DFT results

Formula  Symmetry  Functional  Result
Ni4Zn  R-3m  DFT-r2SCAN  unscreened plasma frequency 5.02 eV; rms Fermi velocity ⟨v_F²⟩^(1/2) 3.26 ×10⁵ m/s; ρλ 7.23 ×10⁻¹⁶ Ω m²; min. plasma freq. 3.99 eV; plasma frequency along the direction where it is highest 5.47 eV; ρ_0λ along the best axis 5.87 ×10⁻¹⁶ Ω m²
Cu4Ga3Zn2  C2/m  DFT-r2SCAN  smallest copper–copper separation d_min 2.41 Å; nearest-neighbour Cu–Ga distance 2.41 Å; nearest-neighbour Cu–Zn distance 2.46 Å
Ga(NH3)3F3  P21/c  r²SCAN+rVV10  average QTAIM atomic volume of Ga 7.1 Å^3; average QTAIM atomic volume of N 14.5 Å^3; average QTAIM atomic volume of H 2.8 Å^3; average QTAIM atomic volume of F 15.0 Å^3
VPO4·2H2O  P2_1/c  r²SCAN+U  elastic stiffness constant C11 129 GPa; elastic stiffness constant C12 54.5 GPa; elastic stiffness constant C13 31.3 GPa; elastic stiffness constant C22 126 GPa; elastic stiffness constant C23 38.2 GPa; elastic stiffness constant C33 145 GPa
Ga4IrNiSc2  Amm2  DFT-r2SCAN  average QTAIM atomic volume of Sc 11.2 Å^3; average QTAIM atomic volume of Ni 16.2 Å^3; average QTAIM atomic volume of Ir 23.8 Å^3; average QTAIM atomic volume of Ga 16.5 Å^3
Y2Rh2Al3  C2/m  DFT-r2SCAN  Re(ε) at 633 nm -3.9; ε″(633 nm) 14
YCo2SiP  I4mm  DFT-r2SCAN  Re(ε) at 633 nm 2.6; ε″(633 nm) 11
Ga3Ge2MnZr3  P-62m  DFT-r2SCAN  D(E_F) 0.34 per eV per atom